Calculated properties

With r²SCAN+rVV10, we obtain for Mg6GaGe2 (P-62m) (wavelength: 1240, thickness: 10) a minimum ħω_p over polarizations of 2.78 eV, an intermediate principal plasma energy normalized to the largest of 0.44, a reflectivity at 1240 nm of 62 %, a localised surface plasmon Q factor (−ε1/ε2) for 1240 nm light of 0.00, a lightness L* of 84 and a redness (a*) of -5.
With AMSET without the carriers' screening of phonons (r²SCAN's bands fitted to HSE06's, with spin-orbit coupling), we obtain for stannite-type CuZn2GaS4 a relative contribution of polar optical phonons to electron scattering in the pure crystal at 600 K of 94 %, a thermoelectric power factor (PF) anisotropy ratio, best/worst axis, with electron doping optimised for the best axis (AMSET, T = 600 K) of 1.0, a (S²σ)_max along the best-performing axis (n-type, T = 600 K, AMSET) of 4.7 μW/(cm K²), an n-type electrical conductivity from AMSET at a carrier density of 10¹⁹ cm⁻³ and T = 600 K of 119 S/cm and an AMSET carrier mobility at an n-type doping level of 10¹⁹ cm⁻³ and T = 600 K of 74 cm² V⁻¹ s⁻¹.
With HSE06, with r²SCAN's spin-orbit correction, we obtain for Ca4SbBr5 (Cmmm) (wavelength: 355, thickness: 2000, diameter: 80, bias: 5, gap: HSE06, bands: semilocal) a theoretical absorber energy bandgap (Eg) in the photodiode of 2.39 eV.
With r2SCAN, we obtain for ZnTaO3 (P-31m) (temperature: 300) a LTC in the direction of easiest heat flow at 300 K from the phonon Boltzmann equation at the r2SCAN level of 2.20 W/(m·K), an average LTC at 300 K excluding isotope scattering, from r2SCAN Boltzmann transport calculations of 1.76 W/(m·K), a four-phonon contribution to the total scattering rate of heat-carrying phonons at 300 K (BTE, r2SCAN) of 23.0 %, a phonon mean-free-path at a normalised accumulated thermal conductivity of 0.5 at 300 K (Peierls–Boltzmann equation, r²SCAN) of 9.5 nm, a κ_lat along the a axis at 300 K from the phonon Boltzmann equation in r2SCAN of 2.20 W/(m·K) and a b-axis lattice thermal conductivity at 300 K from the Boltzmann transport equation with r2SCAN of 2.20 W/(m·K).
Calculations on Ga2GeO5 (P-1) with r2SCAN yield a mass per unit volume of 5.74 g/cc, an energy relative to competing phases of 12 meV per atom and a cohesive energy Ec of 4.94 eV per atom. Experiment gives Ga2GeO5 (Pnnm) a density of 4.98 g/cm³.
With HSE06, we obtain for BiMoSbO6 (C2) a theoretical bandgap of 3.33 eV.
With HSE06, we obtain for SrAu2O4 (I41/a) a net magnetization of 0.00 Bohr magnetons per atom.
With r²SCAN, on the structure from r²SCAN0, of the electrons alone, at long wavelengths, we obtain for FeSi-type ruthenium monosilicide (P213) a r2SCAN refractive index of 5.836 and a birefringence Δn (r2SCAN) of 0.000.
Calculations on molybdenum digermanide (Pnma) with vdW-DF-cx yield a formation energy from the elements of -0.23 eV per atom.
With r2SCAN, we obtain for ordered Hg0.8Zn0.2S (R3m) a theoretical smallest direct gap of 0.11 eV.
With G0W0@r²SCAN (with r²SCAN's spin-orbit coupling added), we obtain for SrAu2GeSe4 (I222) a minimum vertical band gap from one-shot GW with spin-orbit coupling of 1.84 eV and a lowest direct bandgap relative to the fundamental bandgap (one-shot GW with spin-orbit interaction) of 0.06 eV.
Calculations on SmAuSb2 (P4/nmm) with r2SCAN yield an average volume per atom of 24.9 A^3/atom.